We ran r²SCAN molecular dynamics on the recoil ejection of HfF from the surface of reconstructed clean monoclinic HfO2(001) after O → 2 F replacement at a density of 2.8 per nm² (21.16 eV recoil along the outward surface normal applied to HfF as a unit, bridging ligands included, 4 Hf-O, 1 Hf-F and 1 F-Hf surface bonds, Hf 1.21 Å beneath the topmost atom, 1.06 nm² supercell, T = 0 K, single MD trajectory) and found that its HfF2O desorption angle, measured from the normal as it comes clear is 19 degrees, its E∥ of HfF2O as it clears the surface is 0.25 eV, its internal kinetic energy E_kin,int of HfF2O on clearing the surface is 1.19 eV, its slab kinetic energy as HfF2O clears the surface is 2.69 eV and its largest slab-atom displacement at the moment the ejected HfF2O comes clear is 2.96 Å. When an O atom (neighbours Ga at 1.84 Å (which has 3 O), Zn at 1.86 Å (3 O), Zn at 1.93 Å (4 O); 2.34 Å from the defect) at an O vacancy (charge 0; the missing O was bonded to 2 Ga and 1 Zn; nearest metals Ga at 1.5 Å, Ga at 1.6 Å, Zn at 2.4 Å, Zn at 3.1 Å and Ga at 3.2 Å) in amorphous gallium-zinc oxide (2:1 Ga:Zn) is calculated with r²SCAN (remark: such values missed their lab check; a learned potential made the glass), the C_Q (e²qQ/h) of ¹⁷O is 4.37 MHz and the EFG asymmetry parameter η is 0.51. We ran HSE06 on vanadium at the Al position in alpha-aluminum oxide (R-3c) (charge 0, spin 1, about C3 symmetry, nucleus: O with 4 Al at 1.85 to 1.97 Å, 3.89 Å from the atom with the most spin, mean of 3 alike) and found that its smallest-magnitude principal value of the ¹⁷O hyperfine tensor is -0.19 MHz, its principal component of A(¹⁷O) with the second-largest magnitude is -0.23 MHz, its largest-magnitude principal value of the ¹⁷O hyperfine tensor is -0.83 MHz and its core-polarization contribution to the ¹⁷O isotropic hyperfine coupling constant is 0.02 MHz. We ran LC-ωPBE-D3(BJ)/SMD//B3LYP-D4 on the reaction in which OH⁻, accompanied by N(CH3)4⁺, splits the Si–N bond of the silicon nitride model fragment Si(OH)2F-NHSiH3 in an aqueous medium (explicit solvation by 3 extra waters, 1 molar etchant in preassociated form, associative channel) (remark: this method missed its lab check; in ωB97M-V/SMD it lies below a neighboring minimum, so is no barrier from that side) and found that its free energy of the third activated complex (H transfer) relative to the sum of the individual reactant free energies at 25 °C is 0.7 kJ mol⁻¹. We ran rev-vdW-DF2 on NH3 adsorbed on Ru(0001) precovered with 1.3 cod per nm² (1.59 nm² cell, cod: 1,5-cyclooctadiene) and found that its shortest N–Ru bond length between adsorbate and surface is 2.20 Å and its intramolecular N–H bond length of the adsorbed species is 1.02 Å. We ran r²SCAN + one-dimensional multiphonon theory with HSE06 coupling on Cr on Al's site in wurtzite AlN (P63mc) (net spin 3 μB at charge 0 and 4 μB at charge -1) (remark: such values missed their lab check badly, and real capture can be far faster) and found that its direct multiphonon electron capture cross-section at room temperature, charge state 0 is 4.9e-19 cm². When germanium telluride (GeTe) (R3m) (polar rhombohedral structure, in uniaxial strain normal to (11-20), lateral lattice held) is calculated with r²SCAN (remark: past the first instability in r2SCAN), the true stress σ at a tensile strain of 6% is 4.47 GPa, the true stress σ at a tensile strain of 9% is 6.03 GPa, the true stress σ at a tensile strain of 12% is 7.22 GPa, the true stress σ at a tensile strain of 15% is 8.06 GPa, the true stress σ at a tensile strain of 18% is 8.61 GPa and the true stress σ at a tensile strain of 21% is 8.98 GPa. When Sb(Si)–V(Si) in zinc-blende SiGe (F-43m) (chemically ordered alloy, total spin moment of 1 μ_B in the 0 charge state and 2 μ_B in the -1 charge state) is calculated with HSE06 (remark: the same atoms are lower as another defect; the spin is unsure; such values missed their lab check), the photoluminescence linewidth at 0 K for recombination of a conduction-band electron with the defect in charge state 0 is 0.09 eV and the emission linewidth at 0 K for hole capture by the -1 charge state is 0.08 eV.